Calculated properties

MgCu2GeSe4 (space group No. 121) | PET-OMAD-S (machine-learned potential) | ΔHf: -0.47 eV/atom
Ba2Rh4Ga2AsP (space group No. 38) | DFT-PBEsol | longitudinal wave velocity of the polycrystalline aggregate: 4.162 km/s | isotropic aggregate VS: 2.433 km/s | θD^el: 295.2 K
Ni2AuIn3 (space group No. 65) | PBEsol+DMFT | maximum PM-phase persistent d-shell moment: 0.069 Bohr magnetons | largest unscreened (instantaneous) d-shell local moment: 0.963 Bohr magnetons | mass enhancement factor: 1.228
CsRbCd2Bi2 (space group No. 99), lattice parameters set to CsRbMg2Bi2 values | DFT-PBEsol | lowest optical phonon frequency at Γ (imaginary shown as negative): 20.17 cm-1